DFT results

DFT (r2SCAN) predicts that tetragonal Be<sub>2</sub>SiSe<sub>4</sub> (space group No. 121) has a bulk modulus K of 56 GPa. DFT (r2SCAN) predicts that trigonal Nb<sub>3</sub>Ba<sub>2</sub>O<sub>9</sub> (space group No. 164) has a bulk modulus K of 196 GPa. r2SCAN+rVV10 predicts that orthorhombic CdGeSe<sub>3</sub> (space group No. 21) has a bulk modulus K of 33 GPa. r2SCAN+rVV10 predicts that monoclinic In<sub>6</sub>Te<sub>11</sub>Se<sub>4</sub> (space group No. 8) has a bulk modulus K of 23 GPa. r2SCAN+U gives tetragonal Fe<sub>2</sub>CdF<sub>6</sub> (space group No. 136) a bulk modulus K of 102 GPa. DFT (r2SCAN) predicts that YAl (space group Cmcm) has a bulk modulus K of 60 GPa. DFT (r2SCAN) gives hexagonal TiAlLa<sub>3</sub>Te<sub>7</sub> (space group No. 173) a bulk modulus K of 38 GPa. DFT (r2SCAN) predicts that trigonal Si<sub>3</sub>N<sub>4</sub> (space group No. 143) has a bulk modulus K of 241 GPa. Experimentally, Si3N4 (phase not stated) has a bulk modulus of 235 GPa (ceramic).